{"compound": "Langmuir–Hinshelwood step H* + TiBr4* → TiBr3* + HBr* over silicon-terminated C49-TiSi2(021) (a < c < b cell)", "method": "harmonic transition-state theory on rev-vdW-DF2", "remark": "this method missed its lab check on barriers; probably too high; only an estimate, as no saddle converged", "200 °C forward rate constant per site at unit coverages, log10(k/s⁻¹)": 7.0, "300 °C forward rate constant per site at unit coverages, log10(k/s⁻¹)": 8.4, "400 °C forward rate constant per site at unit coverages, log10(k/s⁻¹)": 9.3}
{"compound": "fragmentation of surface-bound SiCl3OCH(CH2N(CH3)2)(CH3) into SiCl3 and 1-dimethylamino-2-propanolate (dmap) adsorbates on δ-Ni2Si(100) with nickel termination (lattice constants b < a < c)", "system": "dmap: 1-dimethylamino-2-propoxide", "method": "harmonic transition-state theory on r2SCAN+rVV10//rev-vdW-DF2", "remark": "the same calculation in rev-vdW-DF2 missed its lab check on barriers; it probably has a faster way to split; DFT didn't follow the whole path", "decadic logarithm of the forward rate coefficient in s⁻¹ at 200 °C": 3.0, "decadic logarithm of the forward rate coefficient in s⁻¹ at 300 °C": 4.6, "decadic logarithm of the forward rate coefficient in s⁻¹ at 400 °C": 5.8, "log10 of the reverse rate constant in s⁻¹ at 300 °C, per site at unit coverages": -3.0, "log10 of the fraction of gas-phase collisions with the surface that lead to reaction at 300 °C": 0.0}